Q: What does r2SCAN+U give for Ni3MnO4 (space group I4/mmm, #139) (gap: HSE06, wavelength: 589, thickness: 500)?
A: The calculated Kane energy parameter of the lowest vertical band-to-band transition is 0.00 eV.

Measurements on Zn2SiO4 (willemite, R-3) find a band gap of 5.4 eV.
Task: estimate the HSE06 result for Zn2SiO4-II.
Answer: calculated lowest direct bandgap 4.81 eV